First-principles data

FE Hf0.5Zr0.5O2(111) (Pca2_1) between (111)-oriented platinum plates with no voltage across them, 6 cation planes thick, ordered alloy, fcc Pt strained to fit the film, abrupt single-domain model, polarization counted from cubic fluorite, with W in place of all the outermost cations and 1 O added for each outermost cation at its top interface, polarized toward the top interface, at the interface that the polarization points toward | r²SCAN+rVV10 (remark: not checked against measurements; an electrode reconstructed; the film became distorted at an interface; the film reconstructed here) | N_contacts/A for O(film)–Pt(electrode): 8.8 per nm² | shortest distance from a film oxygen atom to an electrode platinum atom: 2.01 angstrom | avg. contact length, film O to electrode Pt: 2.13 angstrom